We ran r2SCAN meta-GGA on HfTa3Si2Ge2 [Pm] and found that its volumetric mass density is 11.78 g/cm3, its mean nearest-neighbour distance is 2.549 Å, its a-axis lattice constant is 5.067 Å, its length of lattice vector b is 3.788 Å, its c lattice constant is 6.780 Å and its lattice parameter β (conventional cell) is 90.66 degrees.